First-principles data

crystal & theory & remark & Δ_rE for separately adsorbed species [eV] \\
\hline
CCHCHCCC* fragmentation step giving CCHCHC* + C2* on an IrAl(110) slab with an Al/Ir mixed termination & rev-vdW-DF2 & not checked against measurements & 0.13 \\
reaction TiCp2* + H* → Ti(Cp)* + CpH* on N/Ti-terminated TiN(100) & optB88-vdW//rev-vdW-DF2 & this method puts whole depositions too far uphill & 0.62 \\